DFT results

When the WSeTe/HfSeS vdW heterojunction is calculated with r²SCAN+rVV10 (remark: unreliable, as it has next to no gap), the interfacial binding energy (E$_b$) is 15.9 meV Å⁻², the interfacial distance is 3.61 Å and the interlayer dipole step is -0.178 eV. When the ZrNCl/HfNBr vdW heterojunction is calculated with r²SCAN+rVV10, the interfacial binding energy (E$_b$) is 13.5 meV Å⁻², the interfacial distance is 3.37 Å and the interlayer dipole step is -0.00822 eV. When PtSeTe on MoSSe is calculated with r²SCAN+rVV10, the interfacial binding energy (E$_b$) is 15.9 meV Å⁻², the interfacial distance is 3.70 Å and the interlayer dipole step is -0.0505 eV. When the WSe$_2$/CdI$_2$ vdW heterojunction is calculated with r²SCAN+rVV10, the interfacial binding energy (E$_b$) is 12.7 meV Å⁻², the interfacial distance is 3.70 Å and the interlayer dipole step is 0.0514 eV. We ran r²SCAN+rVV10 on the BN/HfSSe vdW heterojunction and found that its interfacial binding energy (E$_b$) is 15.1 meV Å⁻², its interfacial distance is 3.44 Å and its interlayer dipole step is -0.162 eV. When the MoSSe/WTeSe vdW heterojunction is calculated with r²SCAN+rVV10, the interfacial binding energy (E$_b$) is 17.6 meV Å⁻², the interfacial distance is 3.54 Å and the interlayer dipole step is -0.00967 eV. When CF on HfS2 is calculated with r²SCAN+rVV10, the interfacial binding energy (E$_b$) is 13.3 meV Å⁻², the interfacial distance is 2.97 Å and the interlayer dipole step is -0.0654 eV. We ran r²SCAN+rVV10 on GaS on phosphorene and found that its interfacial binding energy (E$_b$) is 15.2 meV Å⁻², its interfacial distance is 3.51 Å and its interlayer dipole step is -0.0588 eV. When ScOBr on PbBi2Te4 is calculated with r²SCAN+rVV10, the interfacial binding energy (E$_b$) is 10.4 meV Å⁻², the interfacial distance is 3.65 Å and the interlayer dipole step is -0.0676 eV. We ran r²SCAN+rVV10 on the HfS$_2$/WS$_2$ vdW heterojunction and found that its interfacial binding energy (E$_b$) is 15.8 meV Å⁻², its interfacial distance is 3.40 Å and its interlayer dipole step is 0.0269 eV. We ran r²SCAN+rVV10 on the PtSSe/HfNBr vdW heterojunction and found that its interfacial binding energy (E$_b$) is 13.9 meV Å⁻², its interfacial distance is 3.53 Å and its interlayer dipole step is 0.114 eV. We ran r²SCAN+rVV10 on the YOI/WSe$_2$ vdW heterojunction and found that its interfacial binding energy (E$_b$) is 13.4 meV Å⁻², its interfacial distance is 3.75 Å and its interlayer dipole step is -0.0607 eV.